Zn₃InAlO₆ (R3m), [0001] axis strained uniaxially by +1% | PBEsol | mean transverse strain: -0.307 %
NbCrC (P3m1) | SevenNet-l3i5 (machine-learned potential) (remark: without LO-TO splitting) | highest zone-center phonon frequency: 560 cm-1
CsAg₂In₂As₃ (P4̄m2) | PBEsol | lowest optical phonon at the zone centre (negative if imaginary): -82.11 cm⁻¹
ThZn₂ (P6/mmm), applied [11̄00]–[112̄0] shear of +3.6% | PBEsol | lowest optical phonon at the zone centre (negative if imaginary): 110.7 cm⁻¹
NbPbS₂ (P6₃/mmc) | r2SCAN+rVV10 | density of states within about 0.2 eV of the Fermi level: 0.320 states/eV per atom
Pt₈In₂Te (P4/mmm) | PBEsol | calculated band gap: 0.00 eV
NiAs-type MgTe (P63/mmc) | PBEsol | density: 4.894 g/cm³ | mean distance to the nearest neighbour: 2.954 Å | lattice constant a: 4.181 Å | lattice constant c: 6.811 Å | shortest distance from Mg to another atom: 2.954 Å; vs measured: MgTe (hexagonal, P63mc): density 3.86 g/cm³
W2SSe3 (C2/m), +3% biaxial strain in the (100) plane | MACE-MPA-0+D3(BJ) (machine-learned potential) | volume: 20.9 Å³/atom